Calculations on an O atom (bonded to 3 In and 1 Ga; 3.32 Å from the defect) at interstitial H (charge -1; as H on metal; nearest metals Ga at 1.8 Å, In at 1.9 Å, Ga at 2.5 Å, Ga at 2.9 Å and Ga at 3.1 Å) in amorphous In-Ga oxide (In:Ga = 2:1) with LAK on r2SCAN geometries (remark: such values missed their lab check; a learned potential made the glass; usually not the lowest form at this charge) yield a quadrupole coupling C_Q of ¹⁷O of 3.51 MHz.
With r2SCAN, we obtain for an O atom (bonded to 3 In at 2.07 to 2.08 Å) in amorphous multicomponent oxide with In, Ga and Zn cations in a mole ratio of 5:1:6 (no defects, quench #5) (remark: such values missed their lab check; a learned potential made the glass) a quadrupole coupling C_Q of ¹⁷O of 4.76 MHz and a field-gradient asymmetry η of 0.28.
Calculations on an O atom (bonded to 1 In and 2 Ga at 1.84 to 2.13 Å) in a-InGaO (In:Ga = 1:5) (no defects, quench #6) with HSE06 on r2SCAN geometries (remark: such values missed their lab check; a learned potential made the glass) yield a quadrupole coupling C_Q of ¹⁷O of 5.65 MHz.
With LAK on r2SCAN geometries, we obtain for an O atom (bonded to 4 In; 3.57 Å from the defect) at an O vacancy (charge 0; the missing O was bonded to 4 In; nearest metals In at 1.8 Å, In at 1.9 Å, In at 2.3 Å, In at 2.8 Å and Zn at 3.8 Å) in amorphous multicomponent oxide with In, Ga and Zn cations in a mole ratio of 3:1:1 (remark: such values missed their lab check; a learned potential made the glass; the structure isn't a minimum in HSE06; includes a lasting rearrangement of the glass) a quadrupole coupling C_Q of ¹⁷O of 1.95 MHz.
With HSE06 on r2SCAN geometries, we obtain for an O atom (bonded to 2 In and 2 Zn; 2.54 Å from the defect) at two interstitial H from a split H2 (charge 0; as one H on metal and a hydroxyl; the metals nearest to either H are Zn at 1.7 Å, Zn at 1.8 Å, Zn at 2.2 Å, In at 2.6 Å and In at 2.8 Å) in amorphous multicomponent oxide with In, Ga and Zn cations in a mole ratio of 2:1:3 (remark: such values missed their lab check; a learned potential made the glass) a quadrupole coupling C_Q of ¹⁷O of 2.05 MHz.
With LAK on r2SCAN geometries, we obtain for an O atom (bonded to 2 Ga and 1 Zn; 3.19 Å from the defect) at an O vacancy (charge +2; the missing O was bonded to 2 Ga and 1 Zn; nearest metals Ga at 1.9 Å, Ga at 2.0 Å, Zn at 2.0 Å, Zn at 3.2 Å and Ga at 3.3 Å) in amorphous Ga-Zn oxide (Ga:Zn = 2:1) (remark: such values missed their lab check; a learned potential made the glass; includes a lasting rearrangement of the glass) a quadrupole coupling C_Q of ¹⁷O of 4.64 MHz.
With r2SCAN, we obtain for an O atom (bonded to 3 In and 1 Zn; 3.77 Å from the defect) at interstitial H (charge +1; as a hydroxyl; nearest metals Zn at 2.5 Å, Zn at 2.6 Å, In at 2.8 Å, In at 2.8 Å and In at 3.2 Å) in amorphous multicomponent oxide with In, Ga and Zn cations in a mole ratio of 2:1:2 (remark: such values missed their lab check; a learned potential made the glass; includes a lasting rearrangement of the glass) a quadrupole coupling C_Q of ¹⁷O of -2.73 MHz and a field-gradient asymmetry η of 0.63.
With r2SCAN, we obtain for an O atom (bonded to 3 In and 1 Zn at 2.05 to 2.40 Å) in a-InZnO (In:Zn = 1:1) (no defects, quench #5) (remark: such values missed their lab check; a learned potential made the glass) a quadrupole coupling C_Q of ¹⁷O of 3.82 MHz and a field-gradient asymmetry η of 0.53.
Calculations on an O atom (bonded to 3 In; to 2 In and 2 Zn without the defect; 3.66 Å from the defect) at interstitial H (charge -1; as a hydroxyl; nearest metals Zn at 2.4 Å, Zn at 2.5 Å, In at 2.7 Å, In at 2.8 Å and In at 3.0 Å) in amorphous In-Zn oxide (In:Zn = 2:1) with HSE06 on r2SCAN geometries (remark: such values missed their lab check; a learned potential made the glass; metals trap two of the electrons, and in HSE06 such forms are almost never as stable as charge +1; includes a lasting rearrangement of the glass) yield a quadrupole coupling C_Q of ¹⁷O of 4.17 MHz.
Calculations on an O atom (bonded to 2 In and 2 Zn; 3.96 Å from the defect) at an O vacancy holding one H (charge +1; as H on metal; the missing O was bonded to 1 In and 3 Zn; nearest metals Zn at 2.1 Å, Zn at 2.2 Å, Zn at 2.4 Å, In at 2.4 Å and Zn at 3.1 Å) in a-InZnO (In:Zn = 1:5) with r2SCAN (remark: such values missed their lab check; a learned potential made the glass) yield a quadrupole coupling C_Q of ¹⁷O of 3.05 MHz and a field-gradient asymmetry η of 0.31.
With r2SCAN, we obtain for an O atom (bonded to 2 Ga and 1 Zn; 3.28 Å from the defect) at an O vacancy holding one H (charge -1; as H on metal; the missing O was bonded to 3 Ga; nearest metals Ga at 1.8 Å, Ga at 1.8 Å, Ga at 1.9 Å, Zn at 3.6 Å and Ga at 3.6 Å) in amorphous Ga-Zn oxide (Ga:Zn = 5:1) (remark: such values missed their lab check; a learned potential made the glass; metals trap two of the electrons) a quadrupole coupling C_Q of ¹⁷O of 4.25 MHz and a field-gradient asymmetry η of 0.45.
With HSE06 on r2SCAN geometries, we obtain for an O atom (bonded to 1 In and 2 Ga at 1.86 to 2.20 Å) in amorphous multicomponent oxide with In, Ga and Zn cations in a mole ratio of 2:3:1 (no defects, quench #6) (remark: such values missed their lab check; a learned potential made the glass) a quadrupole coupling C_Q of ¹⁷O of 6.04 MHz.
With LAK on r2SCAN geometries, we obtain for an O atom (bonded to 3 In and 1 Zn; 2.82 Å from the defect) at an O vacancy (charge +2; the missing O was bonded to 1 In, 2 Ga and 1 Zn; nearest metals Zn at 2.2 Å, Ga at 2.3 Å, Ga at 2.4 Å, In at 2.5 Å and Zn at 3.4 Å) in amorphous multicomponent oxide with In, Ga and Zn cations in a mole ratio of 3:1:2 (remark: such values missed their lab check; a learned potential made the glass) a quadrupole coupling C_Q of ¹⁷O of -2.85 MHz.
With HSE06 on r2SCAN geometries, we obtain for an O atom (bonded to 2 In and 1 Zn; 2.66 Å from the defect) at interstitial H (charge -1; as H on metal; nearest metals In at 1.8 Å, In at 1.9 Å, Zn at 2.2 Å, Zn at 3.5 Å and In at 3.5 Å) in amorphous In-Zn oxide (In:Zn = 5:1) (remark: such values missed their lab check; a learned potential made the glass; usually not the lowest form at this charge) a quadrupole coupling C_Q of ¹⁷O of 3.01 MHz.
Calculations on an O atom (bonded to 4 Zn at 1.92 to 2.10 Å) in amorphous Ga-Zn oxide (Ga:Zn = 1:2) (defect-free, quenched sample 6) with r2SCAN (remark: such values missed their lab check; a learned potential made the glass) yield a quadrupole coupling C_Q of ¹⁷O of 3.73 MHz and a field-gradient asymmetry η of 0.41.
Calculations on an O atom (bonded to 1 In, 1 Ga and 2 Zn; 3.99 Å from the defect) at an O vacancy with one H 2.2 Å away (charge -1; as H on metal; the missing O was bonded to 1 In, 1 Ga and 2 Zn; the metals nearest to the vacant site are Ga at 1.7 Å, Zn at 1.8 Å, Zn at 2.3 Å, In at 2.4 Å and Zn at 2.9 Å) in amorphous InGaZnO4 (cooled at 3 K/ps) with r2SCAN (remark: such values missed their lab check; a learned potential made the glass; metals trap two of the electrons, and in HSE06 such forms are almost never as stable as charge +1) yield a quadrupole coupling C_Q of ¹⁷O of 1.77 MHz and a field-gradient asymmetry η of 0.58.
With HSE06 on r2SCAN geometries, we obtain for an O atom (bonded to 4 In; 2.59 Å from the defect) at an O vacancy holding two H (charge 0; as two H on metals; the missing O was bonded to 4 In; nearest metals In at 2.1 Å, In at 2.2 Å, In at 2.4 Å, In at 2.9 Å and In at 3.9 Å) in amorphous In2O3 (remark: such values missed their lab check; a learned potential made the glass) a quadrupole coupling C_Q of ¹⁷O of 2.72 MHz.
Calculations on an O atom (bonded to 2 Ga; to 3 Ga without the defect; 1.47 Å from the defect) at interstitial H (charge -1; as a hydroxyl; nearest metals Ga at 2.4 Å, Ga at 2.5 Å, Ga at 2.6 Å, Ga at 2.6 Å and Ga at 2.9 Å) in amorphous Ga2O3 with r2SCAN (remark: such values missed their lab check; a learned potential made the glass; metals trap two of the electrons; includes a lasting rearrangement of the glass) yield a quadrupole coupling C_Q of ¹⁷O of -5.93 MHz and a field-gradient asymmetry η of 0.62.
With r2SCAN, we obtain for an O atom (bonded to 2 Ga and 1 Zn; 3.03 Å from the defect) at an O vacancy holding one H (charge -1; as H on metal; the missing O was bonded to 2 Ga and 1 Zn; nearest metals Ga at 1.5 Å, Ga at 1.6 Å, Zn at 2.0 Å, Ga at 3.5 Å and Zn at 3.5 Å) in amorphous multicomponent oxide with In, Ga and Zn cations in a mole ratio of 1:3:2 (remark: such values missed their lab check; a learned potential made the glass; metals trap two of the electrons, and in HSE06 such forms are almost never as stable as charge +1; the sign means little, as η is near 1) a quadrupole coupling C_Q of ¹⁷O of -3.74 MHz and a field-gradient asymmetry η of 0.96.
Calculations on an O atom (bonded to 4 In at 2.18 to 2.23 Å) in amorphous multicomponent oxide with In, Ga and Zn cations in a mole ratio of 3:2:1 (no defects, quench #8) with HSE06 on r2SCAN geometries (remark: such values missed their lab check; a learned potential made the glass) yield a quadrupole coupling C_Q of ¹⁷O of -2.07 MHz.
With r2SCAN, we obtain for an O atom (bonded to 4 Zn; 2.92 Å from the defect) at interstitial H (charge -1; as a hydroxyl; nearest metals Zn at 2.3 Å, Zn at 2.4 Å, Zn at 2.6 Å, Ga at 2.6 Å and Zn at 2.6 Å) in amorphous Ga-Zn oxide (Ga:Zn = 1:5) (remark: such values missed their lab check; a learned potential made the glass; metals trap two of the electrons, and in HSE06 such forms are almost never as stable as charge +1; includes a lasting rearrangement of the glass) a quadrupole coupling C_Q of ¹⁷O of -1.55 MHz and a field-gradient asymmetry η of 0.46.
With r2SCAN, we obtain for an O atom (bonded to 1 In and 3 Zn; 3.81 Å from the defect) at an O vacancy with one H 2.9 Å away (charge -1; as H on metal; the missing O was bonded to 4 Zn; the metals nearest to the vacant site are Zn at 1.5 Å, Zn at 1.6 Å, Zn at 1.8 Å, Zn at 2.3 Å and Zn at 3.2 Å) in a-InZnO (In:Zn = 1:2) (remark: such values missed their lab check; a learned potential made the glass; it may ionize in a larger cell; metals trap two of the electrons, and in HSE06 such forms are almost never as stable as charge +1; the sign means little, as η is near 1) a quadrupole coupling C_Q of ¹⁷O of 2.69 MHz and a field-gradient asymmetry η of 0.91.
With r2SCAN, we obtain for an O atom (bonded to 1 Ga and 2 Zn at 1.88 to 1.96 Å) in a-GaZnO (Ga:Zn = 1:1) (no defects, quench #4) (remark: such values missed their lab check; a learned potential made the glass) a quadrupole coupling C_Q of ¹⁷O of 4.57 MHz and a field-gradient asymmetry η of 0.12.
With HSE06 on r2SCAN geometries, we obtain for an O atom (bonded to 2 Ga and 2 Zn; 2.87 Å from the defect) at an O vacancy (charge +2; the missing O was bonded to 1 Ga and 2 Zn; nearest metals Ga at 2.2 Å, Zn at 2.4 Å, Zn at 2.6 Å, Ga at 3.2 Å and Ga at 3.5 Å) in amorphous multicomponent oxide with In, Ga and Zn cations in a mole ratio of 1:4:1 (remark: such values missed their lab check; a learned potential made the glass; includes a lasting rearrangement of the glass) a quadrupole coupling C_Q of ¹⁷O of 3.62 MHz.
Calculations on an O atom (bonded to 1 In, 1 Ga and 1 Zn; to 1 In, 1 Ga and 2 Zn without the defect; 3.17 Å from the defect) at an O vacancy holding two H (charge +2; as one H on metal and a hydroxyl; the missing O was bonded to 2 In and 2 Zn; nearest metals Zn at 1.9 Å, In at 2.2 Å, In at 2.5 Å, Zn at 2.6 Å and Ga at 3.3 Å) in amorphous multicomponent oxide with In, Ga and Zn cations in a mole ratio of 1:1:2 with HSE06 on r2SCAN geometries (remark: such values missed their lab check; a learned potential made the glass) yield a quadrupole coupling C_Q of ¹⁷O of 6.08 MHz.
With LAK on r2SCAN geometries, we obtain for an O atom (bonded to 1 In and 2 Ga; 3.52 Å from the defect) at interstitial H (charge -1; as H on metal; nearest metals Ga at 1.5 Å, Ga at 2.5 Å, Ga at 3.0 Å, Ga at 3.1 Å and Ga at 3.3 Å) in amorphous In-Ga oxide (In:Ga = 1:2) (remark: such values missed their lab check; a learned potential made the glass; usually not the lowest form at this charge) a quadrupole coupling C_Q of ¹⁷O of 6.13 MHz.
With HSE06 on r2SCAN geometries, we obtain for an O atom (bonded to 1 In and 2 Ga at 1.85 to 2.20 Å) in amorphous In-Ga oxide (In:Ga = 1:1) (defect-free, quenched sample 8) (remark: such values missed their lab check; a learned potential made the glass) a quadrupole coupling C_Q of ¹⁷O of 5.82 MHz.
With HSE06 on r2SCAN geometries, we obtain for an O atom (bonded to 1 In and 2 Ga; 3.00 Å from the defect) at an O vacancy with one H 2.6 Å away (charge -1; as H on metal; the missing O was bonded to 3 In; the metals nearest to the vacant site are In at 1.6 Å, In at 2.2 Å, In at 2.5 Å, In at 2.8 Å and Ga at 3.0 Å) in a-InGaO (In:Ga = 3:1) (remark: such values missed their lab check; a learned potential made the glass; it may ionize in a larger cell; metals trap two of the electrons, and in HSE06 such forms are almost never as stable as charge +1) a quadrupole coupling C_Q of ¹⁷O of 3.24 MHz.
With LAK on r2SCAN geometries, we obtain for an O atom (bonded to 1 In, 1 Ga and 1 Zn; to 1 In and 2 Ga without the defect; 3.70 Å from the defect) at interstitial H (charge -1; as a hydroxyl; nearest metals Zn at 2.3 Å, Ga at 2.6 Å, In at 2.7 Å, In at 2.7 Å and In at 2.8 Å) in amorphous multicomponent oxide with In, Ga and Zn cations in a mole ratio of 1:2:1 (remark: such values missed their lab check; a learned potential made the glass; metals trap two of the electrons, and in HSE06 such forms are almost never as stable as charge +1; includes a lasting rearrangement of the glass) a quadrupole coupling C_Q of ¹⁷O of 5.12 MHz.
Calculations on an O atom (bonded to 4 Zn; 3.84 Å from the defect) at an O vacancy with one H 2.1 Å away (charge -1; as H on metal; the missing O was bonded to 1 Ga and 2 Zn; the metals nearest to the vacant site are Ga at 1.5 Å, Zn at 1.6 Å, Zn at 1.9 Å, Ga at 3.3 Å and Zn at 3.4 Å) in amorphous multicomponent oxide with In, Ga and Zn cations in a mole ratio of 1:1:4 with HSE06 on r2SCAN geometries (remark: such values missed their lab check; a learned potential made the glass; it may ionize in a larger cell; metals trap two of the electrons, and in HSE06 such forms are almost never as stable as charge +1) yield a quadrupole coupling C_Q of ¹⁷O of -1.39 MHz.
With LAK on r2SCAN geometries, we obtain for an O atom (bonded to 2 In and 1 Ga; 2.84 Å from the defect) at an O vacancy holding two H (charge +2; as one H on metal and a hydroxyl; the missing O was bonded to 2 Ga and 1 Zn; nearest metals Ga at 1.8 Å, Zn at 1.9 Å, Ga at 2.8 Å, Ga at 3.2 Å and In at 3.5 Å) in amorphous multicomponent oxide with In, Ga and Zn cations in a mole ratio of 10:1:1 (remark: such values missed their lab check; a learned potential made the glass) a quadrupole coupling C_Q of ¹⁷O of 4.59 MHz.
With r2SCAN, we obtain for an O atom (bonded to 1 In and 3 Zn; 2.85 Å from the defect) at an O vacancy with one H 3.7 Å away (charge -1; as H on metal; the missing O was bonded to 4 Zn; the metals nearest to the vacant site are Zn at 1.3 Å, Zn at 1.7 Å, Zn at 1.7 Å, Zn at 2.8 Å and In at 3.3 Å) in a-InZnO (In:Zn = 1:3) (remark: such values missed their lab check; a learned potential made the glass; it may ionize in a larger cell; metals trap two of the electrons, and in HSE06 such forms are almost never as stable as charge +1; includes a lasting rearrangement of the glass) a quadrupole coupling C_Q of ¹⁷O of 2.33 MHz and a field-gradient asymmetry η of 0.41.